- InPO4 (I41/amd): DFT-HSE06 computed energy gap 5.15 eV; vs measured: InPO4 (orthorhombic, Cmcm): band gap = 4.5 eV
- Th2O2NF (R3m): DFT-HSE06 computed energy gap 4.54 eV
- Zn10Cs2P3Br13 (Pc): DFT-HSE06 computed energy gap 3.27 eV
- TaScO3F2 (C2/c): DFT-HSE06 computed energy gap 4.41 eV
- Cr2CsNS2 (Pmm2): DFT-HSE06 computed energy gap 0.73 eV
- Na3O(CN) (P4mm): HSE06+D3 computed energy gap 4.29 eV
- BaN2 (P42/mnm): r2SCAN+D3 computed energy gap 0.00 eV
- Sn5Nb3Cs2I (P-6m2): DFT-PBEsol computed energy gap 0.00 eV
- Ca3NH3 (Pm-3m): DFT-HSE06 computed energy gap 2.13 eV
- CaI2 (P-3m1): HSE06+D3 computed energy gap 4.36 eV; vs measured: band gap = 6.0 eV
- K2HfB2O6 (P-3m1): DFT-HSE06 computed energy gap 5.77 eV
- AgNa2Sb (Cmcm): G0W0 with spin-orbit coupling computed energy gap 1.27 eV